Computed values

Crystal & Space group & Case & Functional & Remark & Result \\
\hline
HgTlCl$_{3}$ & No. 62 & (0 1 0) slab, film thickness 6.4 Å & DFT (r2SCAN) & doubtful: it includes the strain energy of another functional's geometry & surface energy per unit area 0.14 J/m² \\
TiZrSi & No. 157 & neutral vacant Zr site, 27-atom cell, chemical potentials of the pure elements & hybrid DFT (HSE06) & doubtful: it includes the strain energy of another functional's geometry & defect formation energy 5.09 eV \\